Calculated properties

According to rev-vdW-DF2, the band of the antisymmetric deformation of CH3 bonded to N (mixed with the umbrella of CH3 bonded to N; the higher in wavenumber of 2 such; 16 modes per cell) at the reacting site after the step Ti(NMe2)4 → Ti(NMe2)3* + NMe2* on pristine Ir(111) (simulation cell of 1.0 nm²) (remark: not checked against measurements; the product may have lower forms) has a per-cell infrared absorption intensity for light polarized normal to the surface of 11 km/mol.
At the r²SCAN+rVV10 level, a C atom (bonded to 2 Si and 3 Ti of the surface) of reacted CF (split into C (on Si and Ti) and F (on Ti)) on clean C54-TiSi<sub>2</sub>(001) (adsorption density 0.64 nm⁻²) (remark: the thin slab distorts; the surface is metastable, as it has a lower form; other products may be lower) shows a min. C-Si bond length (to surface) of 1.77 Å, a largest C(adsorbate)–Si(surface) bond distance of 1.78 Å, a min. C-Ti bond length (to surface) of 2.25 Å, a largest C(adsorbate)–Ti(surface) bond distance of 2.47 Å and a Δz above the uppermost heavy atom of the adsorbate-free surface of 0.4 Å.
At the r2SCAN level, potassium tantalate (No. 221) (cubic perovskite, uniaxial tension along [111], lateral stresses relaxed) (remark: run without spin, though a magnetic state lies lower at the highest stress; past the first instability in r2SCAN) shows a true axial stress σ<sub>t</sub> under 15% tensile strain of 36.7 GPa, a true axial stress σ<sub>t</sub> under 17.5% tensile strain of 42.0 GPa, a true axial stress σ<sub>t</sub> under 20% tensile strain of 46.9 GPa, a true axial stress σ<sub>t</sub> under 22.5% tensile strain of 51.6 GPa, a true axial stress σ<sub>t</sub> under 25% tensile strain of 55.9 GPa and a true axial stress σ<sub>t</sub> under 27.5% tensile strain of 59.8 GPa.
At the DD-PBE0 on HSE06 geometries level, the (Sr<sub>Zr</sub>–V<sub>O</sub>) defect complex in monoclinic zirconia (No. 14) (charge +1, spin 1/2, on the O site with 3 Zr at a mean 2.09 Å, about C1 symmetry, nucleus: Zr with 7 O at 2.03 to 2.26 Å, 2.17 Å from the atom with the most spin) (remark: this charge is never the stable one; the isotropic part lacks core polarization) shows a ⁹¹Zr anisotropic hyperfine coupling constant b (A∥ = a + 2b) of -2.59 MHz.
At the r²SCAN+rVV10 level, the reaction Al(CH3)3(g) + H* → Al(CH3)2* + CH4(g) (exchange with a surface group; the molecule's C atom bonds to the surface group's H atom, and the rest of the molecule stays on the surface) at a surface N atom on H-covered InN(000-1) (H on three top atoms in four, 1.30 nm² cell) shows a transition-state interatomic distance of the C–H bond made in the reaction of 1.29 Å, a TS bond length of the Al–C bond that is cleaved of 2.34 Å, a TS bond length of the N–H bond that is cleaved of 1.48 Å and a lower bound on the TS imaginary frequency of 1116 cm^-1.
According to r2SCAN, a complex of added oxygen and a trivalent carbon center (back-bonded to three Si) near the interface in SiO<sub>2</sub>-covered polar-face 4H-SiC (4H-SiC(000-1) C-face/SiO<sub>2</sub>, interface no. 2, 1.0 Å on the semiconductor side) (remark: one site in one model; the site was built around H, so may be tight; a lower structure may be missing; not checked against measurements) has an oxygen binding energy (positive when bound, relative to the free atom) for a charge-conserving reaction at q = 0 of 3.87 eV, an O binding energy E<sub>b</sub> (vs. free atom, positive = bound, E<sub>F</sub> at the 4H-SiC VBM) of 4.22 eV and a binding energy with respect to free atomic oxygen for a mid-gap Fermi level in 4H-SiC (positive means favourable) of 3.87 eV.
According to PBEsol on r²SCAN geometries, Os diffusing by the vacancy mechanism in tungsten carbide (No. 187) (W-site species + V_W pair, chemical-potential range cut off by elemental precipitation or spontaneous vacancies, stability against other compounds not imposed) (remark: the same calculation in r2SCAN missed its lab check; diffusion in real samples may be far faster) has a diffusion activation energy at the equilibrium vacancy concentration under W-rich conditions of 10.73 eV and a diffusion activation energy at the equilibrium vacancy concentration under C-rich conditions of 10.24 eV.
At the HSE06 level, an As<sub>O</sub> center in bixbyite indium oxide (No. 206) (charge +2, spin 1/2, about C1 symmetry, nucleus: O with 4 In at 2.14 to 2.24 Å, 3.56 Å from the atom with the most spin) (remark: this charge is never the stable one) shows a ¹⁷O A-tensor eigenvalue of smallest magnitude of -6.58 MHz, a principal component of A(¹⁷O) with the second-largest magnitude of -6.67 MHz, a principal component of A(¹⁷O) with the largest absolute value of -23.2 MHz and a core-polarization contribution to the ¹⁷O isotropic hyperfine coupling constant of 4.59 MHz.
According to PBEsol on HSE06 geometries, Ga on Al's site next to N on O's site in θ-Al2O3 (C2/m) (charge 0, spin 1/2, on the Al site with 4 O at a mean 1.77 Å and the O site with 3 Al at a mean 1.79 Å, about C1 symmetry, nucleus: Al with 3 O at 1.75 to 1.79 Å and 1 N at 1.82 Å, 1.82 Å from the atom with the most spin) has a ²⁷Al C<sub>Q</sub> of 5.06 MHz and a Voronoi spin population of the atom of 0.005 electrons.
At the optB86b-vdW on r²SCAN geometries level, an Y<sub>Sc</sub> center in AlSc (No. 221) (remark: not checked against measurements) shows an Y impurity formation energy, referenced to bulk Y and bulk Sc of 0.22 eV.
According to PBEsol, polar orthorhombic (Pca21) HfO<sub>2</sub> with Ca on 6.25% of the cation sites and compensating vacancies on 3.12% of the O sites ((001) film, +2% biaxial strain, one Hf<sub>30</sub>Ca<sub>2</sub>O<sub>62</sub> SQS, lowest-barrier unconstrained switching path found, 32 f.u.) (remark: not checked against measurements; the path passes a structure below both polar states; its saddle is one of uniform reversal) has a ferroelectric switching barrier of 31.2 meV per formula unit.
At the rev-vdW-DF2 level, HI* on I-precovered Al-terminated γ-TiAl(110) (7.3 I per nm²) (A = 1.37 nm²) (remark: this method missed its lab check on clean surfaces; the surface itself rearranges; the layer rearranges into a lower form than its reference; the layer has a lower arrangement that the search missed; the search may have missed a lower arrangement of the layer; may include a further rebuilding of the surface) shows an adsorption energy E<sub>ads</sub> (negative = bound) of -0.31 eV and a change in adsorption energy relative to the clean surface (positive = weaker binding) of -0.02 eV.
According to PBE0-D3(BJ) on r²SCAN+rVV10 geometries, the reaction Si-O + H2 → Si-H + H-O of one molecule with one Si-O bond in amorphous ZrSiO4 (at one 1.67 Å bond picked as typical, with the attacked Si bonded to 4 O, and the leaving O to 1 Si and 2 Zr at angles of 126° and 129° to the bond) (remark: a learned potential made the glass) has a calculated Γ-point band gap of the cell before the molecule is introduced of 6.26 eV, a calculated supercell band gap at Γ with the unreacted molecule nearby of 6.31 eV, a calculated zone-center band gap of the transition-state supercell of 6.14 eV and a calculated Γ–Γ gap of the periodic cell in the product configuration of 6.10 eV.
At the r²SCAN ΔSCF on HSE06 geometries level, a Si atom (bonded to 3 Si at 2.33 to 2.34 Å and 1 Ge at 2.37 Å; 2.6 Å from the defect's centre; 8.9 Å into the Si0.75Ge0.25 from the interface) at interstitial H (charge -1; 8.9 Å into the Si0.75Ge0.25 from the interface) in a stack of SiO<sub>2</sub> on strained Si<sub>0.75</sub>Ge<sub>0.25</sub>(001) lattice-matched in plane to Si (remark: atoms' shifts narrowly missed their lab check; one small model of the interface; the alloy is an ordered stand-in; the frozen core made Si's shifts 12% too large in test molecules) shows a Si 2p binding energy shift with respect to the same atom without the defect of -0.53 eV.
At the r²SCAN+rVV10 level, an unsupported (112) nanosheet comprising 8 cationic layers of t-HfO<sub>2</sub> (P42/nmc) (1 adsorbed NH<sub>3</sub> per face per 36 Å² surface unit cell, indices based on a 3.6 × 3.6 × 5.2 Å unit cell) (remark: the same calculation in HSE06 missed its lab check; it may have no barrier to the lower form; sensitive to the arrangement of H; only metastable; the k-mesh can miss a band edge) shows an E<sub>vac</sub> − E<sub>VBM</sub>(bulk) on the side with the higher vacuum level of 7.47 eV and an ionisation potential from the bulk valence band maximum at the lower-vacuum-level face of 7.39 eV.
According to r²SCAN on r²SCAN+rVV10 geometries, a surface O atom (bonded to 2 Ti, and to Si of the adsorbate; 0.2 Å above the adsorbate-free surface's top heavy atom) beside reacted SiH2I2 (split into H2ISi (on O and Ti) and I (on Ti)) on bare anatase TiO2(101) (coverage 0.86 per nm²) (remark: other products may be lower) has a ground-state QTAIM charge of O of -1.47 e and a Bader atomic charge q(O) in the core-hole final state, hole charge counted of -0.89 e.